Calculated properties

With DFT-r2SCAN, we obtain for TiTa2Nb3C3 in R3 a D(E) averaged from about 0.4 eV below to about 0.4 eV above EF of 0.509 states/eV per atom.